Simulation summary

Crystal  Space group  Case  Functional  E_f [eV atom⁻¹]
trigonal V6Ge2C  P-3m1, trigonal  -  DFT-r2SCAN  -0.40
CsBi2Br7  Pnma  -  HSEsol  -1.05
tetragonal Al8Fe4Zr  I4/mmm, tetragonal  spin-restricted  DFT-r2SCAN  -0.23
orthorhombic GaCsS2  I222, orthorhombic  -  r²SCAN+rVV10  -1.15
orthorhombic VNiF4  Cmmm, orthorhombic  -  r²SCAN+U  -2.65
LuGaBr  P-3m1  -  r²SCAN+rVV10  -1.28
Pt2Pb3  P63/mmc  -  DFT-r2SCAN  -0.27
rhombohedral In2Rh3Li2  R-3m, rhombohedral  -  r²SCAN+rVV10  -0.33
tetragonal Sc2YGe  I-4, tetragonal  -  DFT-r2SCAN  -0.54
monoclinic CuBS3  P21/c, monoclinic  -  DFT-r2SCAN  -0.31
cubic TiRa2PoO6  Fm-3m, cubic  -  r²SCANh  -2.58
triclinic NH3S2O6  P1, triclinic  spin-restricted  r²SCAN+D4  -1.00